Calculated properties

Q: What does DFT (LDA) give for rock-salt MgSe (+4.5% biaxial strain in the (110) plane)?
A: The energy relative to the unstrained cell is 32.74 meV/atom and the mean in-plane stress, positive in tension is 5.753 GPa.

Q: What does rVV10 give for Li2RuCl6 in R-3 (remark: without LO-TO splitting)?
A: The highest zone-center phonon frequency is 334 cm⁻¹.

Q: What does DFT-PBEsol give for Zr2Pt2SnSi in R3m?
A: The lowest optical phonon at the zone centre (negative if imaginary) is 81.71 cm⁻¹, the mean electronic relative permittivity is 16.71 and the long-wavelength refractive index (mean over directions) is 4.088.

Task: estimate the WC result for Zn4S2SeTe in Pm (+1.6% uniaxial strain along [100]).
Answer: theoretical smallest direct gap 0.730 eV

Q: What does WC give for Ba2SrCaO8 in Immm (remark: doubtful: the cell and its end members may not have kept one structure)?
A: The energy of mixing from BaSrO4 and BaCaO4 in the Cmmm structure is -4.981 meV/atom.

Task: estimate the hybrid DFT (HSE06) result for ZrW2C in P63/mmc.
Answer: theoretical band gap 0.00 eV

Q: What does hybrid DFT (HSE06) give for NbIrPb in F-43m?
A: The density is 13.35 g/cm³, the mean distance to the nearest neighbour is 2.709 Å, the lattice constant a is 6.257 Å and the mean distance from the Pb site to its 4 nearest neighbours is 2.709 Å.

Q: What does rSCAN give for MgPtPd2 in P4/mmm?
A: The density of states within about 0.2 eV of the Fermi level is 0.942 states/eV per atom and the mean Fermi velocity is 3.844 10⁵ m/s.